Formula, Space group, System, Theory, Remark, Result
SnHfGe2, P-4m2, -, PW91, doubtful, density of electronic states g(E) within roughly 0.2 eV on either side of the Fermi level 0.195 states/eV per atom
Ge5As3, Pm-3m, -, DFT-r2SCAN, doubtful, density of electronic states g(E) within roughly 0.2 eV on either side of the Fermi level 0.517 states/eV per atom
BaVS3, P63/mmc, -, DFT-PBEsol, -, density of electronic states g(E) within roughly 0.2 eV on either side of the Fermi level 0.721 states/eV per atom; spin polarisation in the vicinity of the Fermi level 81.44 %; largest on-site spin moment 0.719 Bohr magnetons
Hf3Zr2CN4, Immm, +2.4% biaxial strain in the (001) plane, DFT-PBEsol, -, density of electronic states g(E) within roughly 0.2 eV on either side of the Fermi level 0.289 states/eV per atom; energy relative to the unstrained structure 22.03 meV/atom; direction-averaged in-plane stress σip (positive for tension) 12.31 GPa
ordered W0.5Mo0.5Si2, P4/mmm, -, DFT-PBE, -, density of electronic states g(E) within roughly 0.2 eV on either side of the Fermi level 0.086 states/eV per atom
CrZn2Te3, Imm2, -, DFT-PBEsol, -, density of electronic states g(E) within roughly 0.2 eV on either side of the Fermi level 0.411 states/eV per atom; spin polarisation in the vicinity of the Fermi level 100 %; largest on-site spin moment 4.180 Bohr magnetons
Mo2Ru3, R-3m, +2% (10-10) biaxial strain, revPBE, -, density of electronic states g(E) within roughly 0.2 eV on either side of the Fermi level 1.227 states/eV per atom
VNbC2, P-6m2, -, WC, -, density of electronic states g(E) within roughly 0.2 eV on either side of the Fermi level 0.822 states/eV per atom; average vF 2.824 10⁵ m/s; spin polarisation in the vicinity of the Fermi level 1.59 %; largest on-site spin moment 0.423 Bohr magnetons
CoNiAl2, Cmcm, "biaxially strained by +2% in the (001) plane, cell otherwise fixed", DFT-PBE, -, density of electronic states g(E) within roughly 0.2 eV on either side of the Fermi level 0.655 states/eV per atom; spin polarisation in the vicinity of the Fermi level -16.88 %; largest on-site spin moment 0.451 Bohr magnetons; energy relative to the unstrained structure 10.68 meV/atom; direction-averaged in-plane stress σip (positive for tension) 7.029 GPa
TiCrN2, P3m1, -, DFT-PBE, -, density of electronic states g(E) within roughly 0.2 eV on either side of the Fermi level 0.670 states/eV per atom; average vF 3.309 10⁵ m/s; spin polarisation in the vicinity of the Fermi level -17.45 %; largest on-site spin moment 2.001 Bohr magnetons
SbNbP2I2, P-6m2, at the lattice parameters of SbNbP2Br2, PBE+D3(BJ), -, density of electronic states g(E) within roughly 0.2 eV on either side of the Fermi level 0.517 states/eV per atom
ordered PtSi0.25Ge0.75, Pm, -, DFT-PBEsol, -, density of electronic states g(E) within roughly 0.2 eV on either side of the Fermi level 0.254 states/eV per atom